We ran r²SCAN on Zr2AlC (space group R3m) and found that its density of states within about 0.2 eV of the Fermi energy is 0.303 states/eV per atom and its avg. Fermi velocity vF is 5.240 10⁵ m/s.
We ran HSE06 on ZrWN (space group P31m) (in the TiWN lattice) and found that its density of states within about 0.2 eV of the Fermi energy is 0.224 states/eV per atom.
We ran r²SCAN on GeSiC2 (space group R3m) (+3.6% shear strain between [1-100] and [0001]) and found that its average nearest-neighbor distance is 1.770 Å, its shortest Si nearest-neighbour distance is 1.921 Å and its maximum first-shell Si–neighbour separation r_max is 1.942 Å.
When MgAl2Se4 (space group I-4) is calculated with LDA (remark: doubtful: it includes the strain energy of another functional's geometry), the enthalpy of formation is -0.96 eV/atom.
When TaPt3 (space group P4/mmm) is calculated with r²SCAN, the density of states within about 0.2 eV of the Fermi energy is 0.729 states/eV per atom, the avg. Fermi velocity vF is 5.799 10⁵ m/s, the direction-averaged ωp is 6.986 eV, the ħω_p,ab is 7.968 eV, the unscreened plasma frequency along c is 4.405 eV and the mean ρ0 × λ over crystal directions is 6.639 10⁻¹⁶ Ω m².
We ran B1WC on Ga4CO4 (space group I-4) (under uniaxial strain of +0.5% in the [110] direction) and found that its calculated direct band gap is 3.381 eV.
When RbBe3ZnPAs2 (space group Pmm2) is calculated with PET-OMAD-S (machine-learned potential), the wavenumber of the lowest-lying optical phonon at the Brillouin zone centre (negative if imaginary) is -56.94 1/cm.
We ran PBEsol on CeZn2GaAl (space group Imm2) (remark: without LO-TO splitting) and found that its highest Γ-point phonon frequency is 285 1/cm.
When Y2Sc2CSb2 (space group I4/mmm) is calculated with LDA, the calculated electronic band gap is 0.00 eV.
When Mo2IrSi3 (space group P4/mmm) is calculated with r²SCAN, the wavenumber of the lowest-lying optical phonon at the Brillouin zone centre (negative if imaginary) is 45.80 1/cm.
We ran TPSS on In2Al3P5 (space group I-4m2) and found that its electron band mass is 0.33 mₑ.
We ran SevenNet-l3i5 (machine-learned potential) on Cu2CdGeS2Te2 (space group Fmm2) and found that its arithmetic mean of the Voigt and Reuss shear moduli is 15.96 GPa, its E_VRH is 43.76 GPa, its Hill-averaged Poisson ratio is 0.371, its polycrystalline longitudinal sound velocity is 3.828 km/s, its transverse elastic wave velocity in the polycrystal is 1.733 km/s and its θD from the mean sound velocity is 199.8 K.